Computed values

With LDA, we obtain for the (100) surface of Zr3Ga2 (P4/mbm) (10.9 Å film) (remark: doubtful: it includes the strain energy of another functional's geometry) a surface energy γ of 2.30 J m-2.
With SevenNet-l3i5 (machine-learned potential), we obtain for PbZnPF(100) surface (No. 129) (4.0 Å slab) a surface energy γ of 0.27 J m-2.
Calculations on the (100) surface of Zr4CN (Cmmm) (7.6 Å film) with PBEsol yield a surface energy γ of 2.35 J m-2.
With PBEsol, we obtain for NaAlSi(100) surface (No. 129) (16.4 Å slab) a surface energy γ of 0.67 J m-2.
With PET-OMat-S (machine-learned potential), we obtain for the (11-20) surface of TaP (P-6m2) (8.2 Å film) a surface energy γ of 2.35 J m-2.
With revPBE+D3(BJ), we obtain for CdMgSSe(112̄0) surface (No. 160) (8.4 Å slab) (remark: doubtful: it includes the strain energy of another functional's geometry) a surface energy γ of 0.64 J m-2.
Calculations on Zn₂STe(112̄0) surface (No. 156) (4.0 Å slab) with PBEsol yield a surface energy γ of 0.22 J m-2.
Calculations on the (110) surface of BSb (F-43m) (9.3 Å film) with PBEsol (remark: doubtful: it includes the strain energy of another functional's geometry) yield a surface energy γ of 1.38 J m-2.
Calculations on FeSi-type cobalt monosilicide(001) surface (4.4 Å slab) with PBE (remark: doubtful: it includes the strain energy of another functional's geometry) yield a surface energy γ of 1.86 J m-2.
Calculations on zinc blende ZnS(110) surface (15.2 Å slab) with r2SCAN+D3(BJ) (remark: doubtful: it includes the strain energy of another functional's geometry) yield a surface energy γ of 0.71 J m-2.
Calculations on NiAs-type RhBi(101̄0) surface (14.5 Å slab) with PBE yield a surface energy γ of 0.75 J m-2.
With PBEsol, we obtain for PtPdSi(100) surface (No. 12) (6.5 Å slab) a surface energy γ of 1.33 J m-2.
Calculations on HfTiSi₄(010) surface (No. 38) (3.6 Å slab) with PBE yield a surface energy γ of 1.93 J m-2.
Calculations on Co₂NiSi₆(101̄0) surface (No. 164) (13.1 Å slab) with MACE-MPA-0 (machine-learned potential) yield a surface energy γ of 1.64 J m-2.
With PET-MAD-S 1.6 (machine-learned potential), we obtain for the (010) surface of WMoSi4 (Cmmm) (3.9 Å film) a surface energy γ of 2.07 J m-2.
Calculations on the (110) surface of WGeSi (I4mm) (9.2 Å film) with rev-vdW-DF2 (remark: doubtful: it includes the strain energy of another functional's geometry) yield a surface energy γ of 2.22 J m-2.